{"compound": "SnAu", "space_group": "P63/mmc", "system": "NiAs-type phase, under pure shear stress on (10-10) along [-12-10]", "method": "r2SCAN", "energy increase ΔE relative to the unsheared crystal at 21% shear strain [meV/atom]": 45.2, "energy increase ΔE relative to the unsheared crystal at 24.5% shear strain [meV/atom]": 59.4, "energy increase ΔE relative to the unsheared crystal at 28% shear strain [meV/atom]": 74.2}
{"compound": "WC", "space_group": "P-6m2", "system": "WC-type structure, in shear on (11-22) along [-1-123], other stresses relaxed", "method": "r2SCAN", "energy increase ΔE relative to the unsheared crystal at 1.4% shear strain [meV/atom]": 2.1, "energy increase ΔE relative to the unsheared crystal at 3.5% shear strain [meV/atom]": 13.6, "energy increase ΔE relative to the unsheared crystal at 7% shear strain [meV/atom]": 55.5, "energy increase ΔE relative to the unsheared crystal at 10.5% shear strain [meV/atom]": 125.8, "energy increase ΔE relative to the unsheared crystal at 14% shear strain [meV/atom]": 224.0, "energy increase ΔE relative to the unsheared crystal at 17.5% shear strain [meV/atom]": 349.3}
{"compound": "SiC", "space_group": "P63mc", "system": "polytype 6H, tensile axis [10-10], other σij = 0", "method": "r2SCAN", "strain energy at 1% tensile strain [meV/atom]": 1.6, "strain energy at 2.5% tensile strain [meV/atom]": 9.7, "strain energy at 5% tensile strain [meV/atom]": 37.8, "strain energy at 7.5% tensile strain [meV/atom]": 82.3, "strain energy at 10% tensile strain [meV/atom]": 140.8, "strain energy at 12.5% tensile strain [meV/atom]": 210.7}
{"compound": "InP", "space_group": "F-43m", "system": "ordered N-for-P substitution (1 per 8 P sites), neutral In8P7N supercell, space group F-43m, uniaxial tension along [111], all other stress components relaxed", "method": "r2SCAN", "strain energy at 1% tensile strain [meV/atom]": 0.9, "strain energy at 2.5% tensile strain [meV/atom]": 5.4, "strain energy at 5% tensile strain [meV/atom]": 21.4, "strain energy at 7.5% tensile strain [meV/atom]": 47.0, "strain energy at 8.8% tensile strain [meV/atom]": 62.9, "strain energy at 10% tensile strain [meV/atom]": 80.5}